crystal  symmetry  case  functional  ⟨d$_{NN}$⟩ [Å]  slab thickness between the outermost nuclei [Å]  minimum interatomic distance [Å]
PdPtF6  R-3  (11-20) surface, 10.5 Å film  PBE  1.959  10.24  1.869